Computed values

rock-salt MgS (Fm-3m, #225) by PBE+D3(BJ) => conduction-band effective mass 0.35 m_e
Sn2BiNbO6 (Amm2, #38) by DFT-r2SCAN (remark: doubtful) => hole effective mass m_h* harmonically averaged over directions 0.819 m_e
Ti4NiP (P4/mcc, #124) by DFT-PBEsol => computed electronic band gap 0.00 eV
Zn2HfZrO6 (P4/mmm) by MACE-MPA-0 (machine-learned potential) => formation energy from the elements -2.10 eV/atom